Calculated properties

InAl2BP4 (P3m1, #156), (11-20) slab, 5.6-Å-thick slab by PBE0@PBE => theoretical smallest direct gap 1.891 eV